{"formula": "La2Cu4AuGe3", "sg": "P-4m2", "xc": "r2SCAN meta-GGA", "Fermi-level DOS projected onto La 5d orbitals (per eV per La atom)": 0.61, "Fermi-level DOS projected onto La 4f orbitals (per eV per La atom)": 0.087, "Fermi-level DOS projected onto Cu 3d orbitals (per eV per Cu atom)": 0.12, "Fermi-level DOS projected onto Au 5d orbitals (per eV per Au atom)": 0.078, "Fermi-level DOS projected onto Ge 4s orbitals (per eV per Ge atom)": 0.023, "Fermi-level DOS projected onto Ge 4p orbitals (per eV per Ge atom)": 0.38}
{"formula": "ZnGeAsP", "sg": "R3m", "xc": "r2SCAN meta-GGA", "Fermi-level DOS projected onto Zn 3d orbitals (per eV per Zn atom)": 0.005, "Fermi-level DOS projected onto Ge 4s orbitals (per eV per Ge atom)": 0.013, "Fermi-level DOS projected onto Ge 4p orbitals (per eV per Ge atom)": 0.010, "Fermi-level DOS projected onto As 4s orbitals (per eV per As atom)": 0.005, "Fermi-level DOS projected onto As 4p orbitals (per eV per As atom)": 0.030, "Fermi-level DOS projected onto P 3p orbitals (per eV per P atom)": 0.061}
{"formula": "Tl3Cd2F7", "sg": "I4/mmm", "xc": "r2SCAN meta-GGA", "electron effective mass m* [m_0]": 0.82}
{"formula": "BaLaMnO4", "sg": "I4mm", "xc": "r2SCAN+U", "elastic stiffness constant C11 [GPa]": 217, "elastic stiffness constant C12 [GPa]": 66.3, "elastic stiffness constant C13 [GPa]": 104, "elastic stiffness constant C33 [GPa]": 118, "elastic stiffness constant C44 [GPa]": 70.4, "elastic stiffness constant C66 [GPa]": 74.7}
{"formula": "YAuS2", "sg": "Pnma", "xc": "r2SCAN + spin-orbit coupling", "SOC-induced valence-band spin splitting [meV]": 0.00, "k-linear spin-splitting coefficient of the valence band [eV Å]": 0.00, "magnitude of the conduction-band spin splitting [meV]": 0.00, "coefficient α of the linear-in-k spin splitting in the conduction band [eV Å]": 0.00}
{"formula": "Mn3Ni12Ga", "sg": "P4/mmm", "xc": "r2SCAN meta-GGA", "gallium 4p occupation number per atom": 2.6, "occupied Ga 4p band centre relative to EF [eV]": -4.36}
{"formula": "C8H5FeNO2S", "sg": "P21/m", "xc": "r2SCAN+rVV10", "n-type DOS effective mass [m_0]": 13, "conduction-band effective DOS at room temperature [per cm³]": 1.1e+21, "CB1–CB2 separation [eV]": 0.00, "hole effective mass [m_0]": 13, "valence band DOS mass [m_0]": 14, "300 K effective density of valence-band states NV [per cm³]": 1.3e+21}
{"formula": "La2RhIr", "sg": "Amm2", "xc": "r2SCAN meta-GGA", "shear modulus μ [GPa]": 21.1, "tensile modulus [GPa]": 58.5, "lateral contraction ratio ν": 0.39, "density [g/cm3]": 10, "bulk modulus −V(∂P/∂V) [GPa]": 86.1, "AU": 0.80}